DFT results

BiH₃Pu₃ (Pm3̄n) / DFT-r2SCAN / states at the Fermi level per eV per atom of its element (Pu 6d) 0.20 / states at the Fermi level per eV per atom of its element (Pu 5f) 2.07 / states at the Fermi level per eV per atom of its element (Bi 6s) 0.005 / states at the Fermi level per eV per atom of its element (Bi 6p) 0.086 / states at the Fermi level per eV per atom of its element (H 1s) 0.006
MgSc₄ (I4/mmm) / DFT-r2SCAN / states at the Fermi level per eV per atom of its element (Sc 3d) 0.62
Co₂Rh₃V₃ (Pmmm) / DFT-r2SCAN / states at the Fermi level per eV per atom of its element (V 3d) 0.81 / states at the Fermi level per eV per atom of its element (Co 3d) 0.59 / states at the Fermi level per eV per atom of its element (Rh 4d) 0.41
IrMoNiV (Pmmm) / DFT-r2SCAN / states at the Fermi level per eV per atom of its element (V 3d) 0.72 / states at the Fermi level per eV per atom of its element (Mo 4d) 0.67 / states at the Fermi level per eV per atom of its element (Ni 3d) 0.40 / states at the Fermi level per eV per atom of its element (Ir 5d) 0.32
Zr2CoRh (Pmc21) / DFT-r2SCAN / states at the Fermi level per eV per atom of its element (Zr 4d) 0.50 / states at the Fermi level per eV per atom of its element (Co 3d) 0.34 / states at the Fermi level per eV per atom of its element (Rh 4d) 0.16
HfMn₄Ta (P3̄m1) / DFT-r2SCAN / states at the Fermi level per eV per atom of its element (Hf 5d) 0.49 / states at the Fermi level per eV per atom of its element (Ta 5d) 0.94 / states at the Fermi level per eV per atom of its element (Mn 3d) 0.45
VCrSi4 (C2/m) / DFT-r2SCAN / states at the Fermi level per eV per atom of its element (V 3d) 1.13 / states at the Fermi level per eV per atom of its element (Cr 3d) 0.88 / states at the Fermi level per eV per atom of its element (Si 3p) 0.068
SiSrZn (C2/m) / DFT-r2SCAN / states at the Fermi level per eV per atom of its element (Sr 4d) 0.17 / states at the Fermi level per eV per atom of its element (Zn 3d) 0.004 / states at the Fermi level per eV per atom of its element (Si 3p) 0.11